First-principles data

| formula | symmetry | functional | cell volume per atom [Å³ per atom] |
|---|---|---|---|
| Zr<sub>4</sub>YK<sub>6</sub>Se<sub>10</sub> | P-1 | r2SCAN+rVV10 | 27.5 |
| ZrTa2SnC2 | P-6m2 | r2SCAN meta-GGA | 15.2 |
| CoMn<sub>5</sub>V<sub>4</sub> | C2/m | r2SCAN meta-GGA | 12.9 |
| Al<sub>4</sub>Sc<sub>2</sub>Be<sub>2</sub>O<sub>11</sub> | C2/c | r2SCAN meta-GGA | 9.3 |